First-principles data

Hf2N in P42/mnm, (211) surface; r2SCAN; E_vac − EF 3.4 eV